Calculated properties

[rVV10] Sn2Ga2Te5 (space group P-3m1, no. 164), in the unit cell of Ge2Ga2Te5: mean distance to the nearest neighbour = 2.934 Å, mean distance from the Sn site to its 6 nearest neighbours = 3.087 Å
[SevenNet-0 (machine-learned potential)] Mn2PCl (space group R-3m, no. 166) (remark: not the ground state): shear modulus (Hill average) = 12.26 GPa, Young's modulus (Hill average) = 34.54 GPa, elastic constant C11 = 101.9 GPa, elastic constant C12 = 54.71 GPa, elastic constant C13 = 35.18 GPa, elastic constant C33 = 115.2 GPa
[PBE+U] CsMoMn3O9 (space group P-6c2, no. 188): lattice constant a = 7.508 Å, lattice constant c = 10.11 Å
[optB86b-vdW] Pd2TeSe3 (space group Pc, no. 7), -4.5% equibiaxial strain in (001), other strain components zero: density of states within about 0.4 eV of the Fermi level = 0.537 states/eV per atom